* the reaction Al(CH3)I2* → Al(CH3)I* + I* on Al-terminated θ-CuAl2(001): r2SCAN+rVV10//rev-vdW-DF2 (remark: the same calculation in rev-vdW-DF2 missed its lab check) activation barrier from the adsorbed reactant 0.24 eV, energy of the transition state relative to the gas-phase reactant -1.67 eV
* the gas-phase dissociation SnMe(NMe2)2⁺ → SnMe(NMe2) + NMe2⁺: ωB97M-V//ωB97X-D3(BJ) (remark: not checked against measurements; a ground state's spin is unsure; the ion is taken intact, though it has a lower isomer) dissociation energy at 0 K 3.77 eV
* amorphous Si3N4 with 4.3 NH2/nm² and 4.3 NH/nm² vs amorphous SiO2 with 4.1 OH/nm², initial uptake of HfCl4 after the inhibitor (dimethylamino)trimethylsilane (100 Pa; a full layer wherever it stays), at 10 Pa precursor: transition-state theory on r2SCAN+rVV10 (no better than guessing on published processes) (remark: this method missed its lab check on sticking probabilities; first steps on ideal surfaces, not a film's selectivity; one patch of a glass that a learned potential made; the slab has a lower form; this approach missed its lab check on selectivity; uptake on Si3N4 may be too high; uptake on SiO2 may be too high) log10 of the uptake rate on Si3N4 over that on SiO2 (150 °C) 13.7, log10 of the uptake rate on Si3N4 over that on SiO2 (250 °C) 12.0
* OH-terminated m-ZrO2(-111) (4.5 bridging OH nm⁻²), N atom (in C6H18N3O3Zr; bonded to 2 C and Zr) of the adsorbed product of the step O-Zr(NMe2)3* + O3 → O-Zr(NMe2)2(NMeCH2-OOOH)* (earlier: Zr(NMe2)4 binds at O-H and loses NMe2 as HNMe2), 0.75 nm⁻² coverage: HSE06 ΔSCF on r2SCAN+rVV10 geometries (remark: not checked against measurements; the product may have lower forms) core-level N 1s binding-energy shift (relative to N bonded to 2 C and Zr in gaseous Zr(NMe2)4) -0.49 eV
* the reaction Al(CH3CH(CH2)CH3)3Cl* + ScCp2* → Sc(CH3CH(CH2)CH3)Cp2* + Al(CH3CH(CH2)CH3)2Cl* on Al/Sc-terminated Al3Sc(111): rev-vdW-DF2 (remark: this method missed its lab check) activation barrier from the separately adsorbed reactants 1.49 eV
* Ga-Zn-O in the amorphous phase (Ga:Zn at. ratio 2:1), O atom (bonded to 1 Ga and 2 Zn; 3.00 Å from the defect) at interstitial H (charge +1; as a hydroxyl; nearest metals Ga at 2.2 Å, Ga at 2.3 Å, Ga at 2.6 Å, Ga at 2.8 Å and Ga at 3.4 Å): r2SCAN (remark: not checked against measurements; a learned potential made the glass; without the cell's charged background, about 0.2 eV higher per unit of positive charge; with the core hole its sign may differ) initial-state O 1s binding-energy shift (relative to its element's mean in the defect-free film) -0.55 eV, initial-state O 1s binding-energy shift (relative to the same atom without the defect) 0.23 eV
* zinc-blende SiC (3C, F-43m) with 3.7% In substitution on the Si sublattice (1.8×10²¹ dopants/cm³), periodic neutral impurities, r2SCAN lattice of the undoped host, spin-orbit coupling neglected: r2SCAN (remark: not checked against measurements; its carriers are neither clearly free nor bound; the valence band edge is ill-defined) calculated mean energy of the minority-spin impurity band in the gap (above the valence band edge) 0.22 eV, calculated bottom of the minority-spin impurity band in the gap (above the valence band edge) -0.06 eV, calculated top of the minority-spin impurity band in the gap (above the valence band edge) 0.47 eV, filling of the minority-spin impurity band in the gap 54 %, share on In of the minority-spin impurity band in the gap 15 %, share on In's neighbors of the minority-spin impurity band in the gap 35 %
* bare W(110) surface, reaction MoO2(acac)2 → MoO2(acac)* + acac* (MoO2(acac)2 = bis(acetylacetonato)dioxomolybdenum), lateral cell area 1.48 nm², under 10 Pa of gas: transition-state theory on r2SCAN+rVV10 (remark: this method missed its lab check on sticking probabilities; a higher saddle may lie on the way; other bonds change too; the adsorbed molecule has a nearly broken bond; with estimated vibrations) log10 of the prefactor of the reaction from the adsorbed state in s⁻¹ (250 °C) 12.0, log10 of the rate constant of the reaction from the adsorbed state in s⁻¹ (250 °C) 4.9
* In-Ga-O in the amorphous phase (In:Ga at. ratio 3:1), In atom (bonded to 5 O; to 6 O without the defect; 3.58 Å from the defect) at an O vacancy (charge +2; the missing O was bonded to 2 In and 1 Ga; nearest metals In at 2.4 Å, In at 2.5 Å, Ga at 3.0 Å, In at 3.2 Å and Ga at 3.4 Å): LAK on r2SCAN geometries (remark: such values missed their lab check, which had only other elements; a learned potential made the glass) quadrupole coupling C_Q of ¹¹⁵In 218 MHz
* outward carbon transport at the TiSi2(111) surface (C54 phase, Si termination), axes a < b < c, 1.5 C atoms/nm², from its most stable site up to 2.15 Å deep to that on the surface: BEEF-vdW on rescaled rev-vdW-DF2 geometries (remark: not checked against measurements; the clean surface is partly reconstructed; a host atom moved far off its site) overall barrier (without zero-point energy) 0.61 eV
* single-layer SnS2 stacked on polar single-layer CuInP2Se6, √3×√3 supercell stacked on 1×1 with a 30° rotation, lattice mismatch taken up by the polar layer, whose dipole points away from the SnS2 on its side without Cu: r2SCAN+rVV10 (remark: not checked against measurements) conduction band offset (SnS2's edge minus the polar layer's) -0.578 eV, conduction band edge of SnS2 relative to the vacuum below the polar layer -4.667 eV
* gaseous titanium tetrafluoride (TiF4), Ti atom (bonded to 4 F), molecule in vacuo: RPBE ΔSCF on r2SCAN+rVV10 geometries (remark: its calibration, in a metal, may not carry over; less sure for a transition metal in a compound) core-level Ti 2p3/2 binding energy (from the vacuum level, calibrated to one measured line) 466.92 eV
* α-quartz SiO2(0001) with 9.7 geminal silanols per nm², after replacing 0.7 OH per nm² by F, 1.44 nm² cell: r2SCAN+rVV10 mean Bader charge before the modification (surface Si bonded to 1 F of the added atoms) 3.35 e, mean Bader charge after the modification (surface Si bonded to 1 F of the added atoms) 3.36 e, mean length of the intact back bonds to O before the modification (surface Si bonded to 1 F of the added atoms) 1.620 Å, mean length of the intact back bonds to O after the modification (surface Si bonded to 1 F of the added atoms) 1.610 Å
* substitutional Mo on the S site in freestanding 2H-MoS2 monolayer: rev-vdW-DF2 (remark: such values missed their lab check) transition level above valence band (+1/0) 0.45 eV, transition level below conduction band (+1/0) 1.28 eV, transition level relative to the vacuum level (+1/0) -5.71 eV, transition level above valence band (0/-1) 1.52 eV, transition level below conduction band (0/-1) 0.21 eV, transition level relative to the vacuum level (0/-1) -4.64 eV
* gaseous Ru(C2Me2)(CO)4, name: (2-butyne)tetracarbonylruthenium: B2GP-PLYP-D3(BJ)//ωB97X-D3(BJ) (remark: not checked against measurements) vertical ionization energy 8.28 eV, adiabatic ionization energy 7.37 eV, adiabatic electron affinity (the anion is in loosely held pieces) 0.99 eV, anion vertical detachment energy (the anion is in loosely held pieces) 2.57 eV
* tetragonal tantalum molybdenum nitride (TaMoN) (P4/nmm): r2SCAN (remark: not checked against measurements; the lattice has imaginary phonons at 295 K in one or more functionals) share of the projected density of states at the Fermi level (N s orbitals) 1 %, share of the projected density of states at the Fermi level (N p orbitals) 7 %
* gaseous Htriaz, name: 1,3-diisopropyltriazene: r2SCAN-D4//ωB97X-D3(BJ) (remark: not checked against measurements; more diffuse functions might bind the anion more; the ion is at best metastable) anion vertical detachment energy 0.18 eV
* a-InGaZnO (In:Ga:Zn = 2:3:1), Zn atom (bonded to 4 O; 3.73 Å from the defect) at an O vacancy holding one H (charge -1; as H on metal; the missing O was bonded to 1 In and 2 Ga; nearest metals Ga at 1.8 Å, Ga at 1.8 Å, In at 2.1 Å, Ga at 3.6 Å and Ga at 3.6 Å): r2SCAN (remark: not checked against measurements; a learned potential made the glass; it may ionize in a larger cell; metals trap two of the electrons, and in HSE06 such forms are almost never as stable as charge +1; without the cell's charged background, about 0.2 eV higher per unit of positive charge; with the core hole its sign may differ) initial-state Zn 1s binding-energy shift (relative to its element's mean in the defect-free film) -0.02 eV, initial-state Zn 1s binding-energy shift (relative to the same atom without the defect) -0.30 eV
* perovskite BaTiO3 with 2 Y for Ba and 1 Ba vacancy in 8 formula units, lowest arrangement found, stress-free, space group P4mm, pseudocubic axes a ≤ b ≤ c: LDA (remark: the same calculation in r2SCAN+rVV10 missed its lab check; functionals give different forms of the perovskite cell; the cell is polar, so this may be a frozen ferroelectric's response) soft-mode frequency along a 192 cm-1, soft-mode frequency along b 192 cm-1, soft-mode frequency along c 185 cm-1, soft-mode share of the ionic permittivity along a 0.22, soft-mode share of the ionic permittivity along b 0.22, soft-mode share of the ionic permittivity along c 0.17
* gaseous ZrMe, name: methylzirconium: PBE0-D3(BJ)//ωB97X-D3(BJ) (remark: not checked against measurements) anion vertical detachment energy 0.75 eV
* In-Ga-O in the amorphous phase (In:Ga at. ratio 2:1), In atom (bonded to 6 O; 3.52 Å from the defect) at interstitial H (charge -1; as H on metal; nearest metals In at 1.8 Å, In at 2.2 Å, Ga at 2.3 Å, In at 2.6 Å and Ga at 3.5 Å): HSE06 on r2SCAN geometries (remark: such values missed their lab check, which had only other elements; a learned potential made the glass; usually not the lowest form at this charge) quadrupole coupling C_Q of ¹¹⁵In 136 MHz
* gas-phase reaction Ga(GeH3)Cl2 → GaCl2 + GeH3: PBE0-D3(BJ) Ga-Ge distance to the leaving ligand in the reactant 2.408 Å, total Wiberg-Mayer bond order to the leaving ligand 0.93, relaxed force constant of the bond that breaks 141 N/m, Bader charge on the leaving ligand in the reactant 0.03 e, electronic dissociation energy to unrelaxed fragments 280 kJ/mol
* Ti(OMe)4 adsorbed on fluorinated monoclinic HfO2(-111), with 18.3 F per nm², associative (non-dissociative) adsorption at 0.76 nm⁻²: r2SCAN+rVV10 (remark: the surface is metastable, as it has a lower form; a bond of the surface opens) shortest bond from adsorbate O to surface Hf 2.12 Å, shortest bond from adsorbate Ti to surface F 2.09 Å, largest change in Ti-O bond length on adsorption 0.242 Å, largest change in C-O bond length on adsorption 0.050 Å
* tetragonal lanthanum ruthenium boride (LaRu4B4) (P42/n), at the r2SCAN equilibrium geometry: LAK ballistic conductance per area (across the (001) plane) 0.478 ×10¹⁵ S/m², ballistic conductance per area (across the (100) plane) 0.368 ×10¹⁵ S/m², ballistic conductance per area (across the (110) plane) 0.374 ×10¹⁵ S/m², ballistic conductance per area (across the (101) plane) 0.461 ×10¹⁵ S/m², ballistic conductance per area (across the (111) plane) 0.445 ×10¹⁵ S/m²
* CO adsorbed on bare cubic TaN(100), distorted, coverage 0.65 per nm², intact: vdW-DF2 (remark: the same calculation in r2SCAN+rVV10 missed its lab check; the thin slab distorts; the surface is metastable, as it has a lower form; at best metastable, as a reacted form is lower in r2SCAN+rVV10; a bond of the surface opens) adsorption energy (negative if bound) -1.61 eV
* HCl adsorbed on Mo(110), with half a layer of O in threefold hollows (2×1), coverage 0.89 per nm², intact: vdW-DF2 (remark: not checked against measurements; at best metastable, as a reacted form is lower in r2SCAN+rVV10) adsorption energy (negative if bound) -0.28 eV
* the gas-phase dissociative ionization e⁻ + Se(OH)(OEt) → Se(OH)⁺ + OEt + 2 e⁻: r2SCAN-D4//ωB97X-D3(BJ) (remark: not checked against measurements; a structure keeps a stray imaginary mode) thermochemical threshold energy at 0 K 11.33 eV
* electron-induced dipolar dissociation of gaseous TiClBr3 into Cl⁻ and TiBr3⁺: ωB97M-V//ωB97X-D3(BJ) (remark: not checked against measurements) thermochemical threshold energy at 0 K 8.96 eV
* free-standing Hf0.5Zr0.5O2 slab (parent phase: polar orthorhombic Pca21, orientation: (111), cation layers: 3), c as the polar axis, Hf and Zr alternating plane by plane, 4 O removed from each face of the 45 Å² slab cell with 2 F added for each one: r2SCAN+rVV10 (remark: not checked against measurements; it may have no barrier to the lower form; only metastable) mean bond length in cation layer 1 (counted from the polarization's positive face) 2.097 Å, mean bond length in cation layer 2 (counted from the polarization's positive face) 2.109 Å, mean bond length in cation layer 3 (counted from the polarization's positive face) 2.090 Å
* pristine Co(0001), ordered monolayer of the phosphonic acid C8H19O3P (R-PO(OH)2 → RPO3* + H2, R = octyl), packing density 3.17 molecules/nm², 1 per supercell: BEEF-vdW on rev-vdW-DF2 geometries (remark: not checked against measurements; uncertain by about 0.2 μB) change in the ferromagnetic slab's spin moment on coating 0.2 μB per molecule
* CHNH2* → NH2* + CH* on Si-terminated Mo3Si(110): r2SCAN+rVV10//rev-vdW-DF2 (remark: not checked against measurements) reaction energy (each species adsorbed separately) -0.41 eV
* ScAl (Pm-3m), interstitial Sc: RPBE (remark: the same calculation in r2SCAN missed its lab check on diffusion in compounds; its lowest form is Sc on Al's site plus Al interstitial; a lower path may exist) migration barrier 1.29 eV, activation energy of diffusion, formation plus migration (stoichiometric crystal at 300 °C) 4.67 eV, migration barrier counted from the lowest metastable state on its path 0.70 eV